crystal & space group & case & functional & result \\
\hline
monoclinic Pb2Te3 & C2/c & - & Boltzmann equation in r2SCAN+rVV10 & r2SCAN BTE mode-averaged phonon linewidth normalized by frequency at room temperature 11.04 % \\
monoclinic Pb2OSe & P21/m & - & Boltzmann equation in r2SCAN+rVV10 & r2SCAN BTE mode-averaged phonon linewidth normalized by frequency at room temperature 3.60 % \\
monoclinic Sc2GeTe4 & C2/m & - & Boltzmann equation in r2SCAN & r2SCAN BTE mode-averaged phonon linewidth normalized by frequency at room temperature 8.47 % \\
orthorhombic ordered Sc1.5Al0.5N & Cmcm & temperature: 300 & Boltzmann equation in r2SCAN & r2SCAN BTE mode-averaged phonon linewidth normalized by frequency at room temperature 0.90 %; ratio of coherence conductivity κc to total lattice thermal conductivity κL at room temperature (BTE with the r2SCAN functional) 1.61 % \\
garnet-type Sr3Sc2Ge3O12 & - & - & Boltzmann equation in r2SCAN & r2SCAN BTE mode-averaged phonon linewidth normalized by frequency at room temperature 1.27 % \\
Pb2EuI6 & P-31m & temperature: 300 & Boltzmann equation in r2SCAN+rVV10 & r2SCAN BTE mode-averaged phonon linewidth normalized by frequency at room temperature 3.46 %; ratio of coherence conductivity κc to total lattice thermal conductivity κL at room temperature (BTE with the r2SCAN functional) 10.16 % \\
orthorhombic potassium tetraselenotungstate & Pnma & - & Boltzmann equation in r2SCAN+rVV10 & r2SCAN BTE mode-averaged phonon linewidth normalized by frequency at room temperature 16.28 % \\
BaGaAlO4 & C2 & - & Boltzmann equation in r2SCAN & r2SCAN BTE mode-averaged phonon linewidth normalized by frequency at room temperature 9.17 % \\
CsNO3 & Pmmn & - & Boltzmann equation in r2SCAN+rVV10 & r2SCAN BTE mode-averaged phonon linewidth normalized by frequency at room temperature 34.41 % \\
orthorhombic Sc2TiO5 & Pnma & temperature: 300, grain: 20 & Boltzmann equation in r2SCAN & r2SCAN BTE mode-averaged phonon linewidth normalized by frequency at room temperature 14.70 % \\
Fe2Al4O9 & P-3c1 & temperature: 300 & Boltzmann equation in r2SCAN & r2SCAN BTE mode-averaged phonon linewidth normalized by frequency at room temperature 1.29 %; ratio of coherence conductivity κc to total lattice thermal conductivity κL at room temperature (BTE with the r2SCAN functional) 5.99 % \\
tetragonal Y2SiTe & I41/amd & temperature: 300 & Boltzmann equation in r2SCAN & r2SCAN BTE mode-averaged phonon linewidth normalized by frequency at room temperature 0.84 %; ratio of coherence conductivity κc to total lattice thermal conductivity κL at room temperature (BTE with the r2SCAN functional) 1.32 % \\
trigonal In2Te & P-3m1 & - & Boltzmann equation in r2SCAN+rVV10 & r2SCAN BTE mode-averaged phonon linewidth normalized by frequency at room temperature 6.50 % \\
monoclinic Cu2CdSnTe2Se2 & C2 & temperature: 300 & Boltzmann equation in r2SCAN & r2SCAN BTE mode-averaged phonon linewidth normalized by frequency at room temperature 2.75 %; ratio of coherence conductivity κc to total lattice thermal conductivity κL at room temperature (BTE with the r2SCAN functional) 2.14 % \\
rhombohedral LaAg3S3 & R-3 & - & Boltzmann equation in r2SCAN & r2SCAN BTE mode-averaged phonon linewidth normalized by frequency at room temperature 12.46 % \\
tetragonal Y2PbTe & P4/mmm & temperature: 300 & Boltzmann equation in r2SCAN+rVV10 & r2SCAN BTE mode-averaged phonon linewidth normalized by frequency at room temperature 0.58 %; ratio of coherence conductivity κc to total lattice thermal conductivity κL at room temperature (BTE with the r2SCAN functional) 0.47 % \\
nitratine (sodium nitrate) & - & - & Boltzmann equation in r2SCAN+rVV10 & r2SCAN BTE mode-averaged phonon linewidth normalized by frequency at room temperature 17.30 % \\
monoclinic Mg2HgSe3 & Cc & - & Boltzmann equation in r2SCAN & r2SCAN BTE mode-averaged phonon linewidth normalized by frequency at room temperature 2.74 %; average lattice thermal conductivity at room temperature (r2SCAN) 1.35 W m-1 K-1 \\
Sc3AuO & Imma & temperature: 300 & Boltzmann equation in r2SCAN+rVV10 & r2SCAN BTE mode-averaged phonon linewidth normalized by frequency at room temperature 1.37 %; ratio of coherence conductivity κc to total lattice thermal conductivity κL at room temperature (BTE with the r2SCAN functional) 3.92 % \\
inverse Heusler Fe2CoSi & F-43m & temperature: 300 & Boltzmann equation in r2SCAN & r2SCAN BTE mode-averaged phonon linewidth normalized by frequency at room temperature 0.40 %; ratio of coherence conductivity κc to total lattice thermal conductivity κL at room temperature (BTE with the r2SCAN functional) 1.00 % \\
monoclinic RbGaI3 & P21/c & - & Boltzmann equation in r2SCAN & r2SCAN BTE mode-averaged phonon linewidth normalized by frequency at room temperature 11.13 % \\
orthorhombic In3SnI5 & P212121 & - & Boltzmann equation in r2SCAN+rVV10 & r2SCAN BTE mode-averaged phonon linewidth normalized by frequency at room temperature 29.56 % \\
Si8Te7Se & R3m & - & Boltzmann equation in r2SCAN+rVV10 & r2SCAN BTE mode-averaged phonon linewidth normalized by frequency at room temperature 2.07 % \\
Cs2ZnI4 & Pnma & - & Boltzmann equation in r2SCAN & r2SCAN BTE mode-averaged phonon linewidth normalized by frequency at room temperature 51.40 % \\